Computed values

compound	space group	system	method	remark	isotropic part of the zinc-67 hyperfine coupling [MHz]	axial component (A∥ − A$_{iso}$)/2 of the ⁶⁷Zn hyperfine tensor [MHz]
wurtzite ZnO	P63mc	Ag on Zn's site next to interstitial Li, charge +1, spin 1/2, about Cs symmetry, nucleus: Zn with 4 O at 1.95 to 1.99 Å, 2.97 Å from the atom with the most spin, mean of 2 alike	r²SCAN on HSE06 geometries	the isotropic part lacks core polarization	-7.57	-1.19